* KTl2VF6 (P2_1/c): r²SCAN+U spontaneous magnetization 0.13 T
* Ba8MgAu4 (C2/m): DFT-r2SCAN number of electrons in occupied 5p states per Ba atom 6.0, occupied Ba 5p band centre relative to EF -14.56 eV, number of electrons in occupied 5d states per Au atom 9.8, occupied Au 5d band centre relative to EF -4.79 eV
* BaLa3Mg4 (Pmmm): DFT-r2SCAN λ at the reflectance dip 570 nm, reflectance R(λ_dip) 54 %
* KYP4O12 (P2_1): DFT-r2SCAN electron effective mass m* 0.56 m_e